Calculated properties

At the r2SCAN level, MnAu₃Mg (#11) shows a density of states within about 0.2 eV of the Fermi level of 0.350 states/eV per atom, a spin polarisation near the Fermi level of -18.48 % and a largest spin moment on one atom of 4.292 μB.
At the HSE06 level, Hf₃Rh₂AuAl₃ (#189) shows a density of states within about 0.2 eV of the Fermi level of 0.136 states/eV per atom.
According to OFR2, SrAg₂Pb₂ (#129) (remark: doubtful) has a density of states within about 0.2 eV of the Fermi level of 0.506 states/eV per atom.
According to WC, MnNi2Pd2Cu3 (P4mm) has a density of states within about 0.2 eV of the Fermi level of 0.932 states/eV per atom, a spin polarisation near the Fermi level of 8.73 % and a largest spin moment on one atom of 3.253 μB.